DFT results

Task: estimate the DFT-PBEsol result for Ga6As5Sb [Pmm2, orthorhombic].
Answer: bulk modulus 64 GPa

Task: estimate the DFT-PBEsol result for WAuSe4 [P2/m].
Answer: bulk modulus 34 GPa

Task: estimate the PET-MAD-S 1.6 (machine-learned potential) result for Fr2AsOCl5 [I4mm, tetragonal].
Answer: bulk modulus 21 GPa

Task: estimate the MACE-MPA-0 (machine-learned potential) result for PdPt7Ge2 [Cm, monoclinic].
Answer: bulk modulus 205 GPa